First-principles data

According to r²SCAN+rVV10, the (210) surface of Ta4BTe8 in Pbam has a surface energy of 0.44 J/m^2.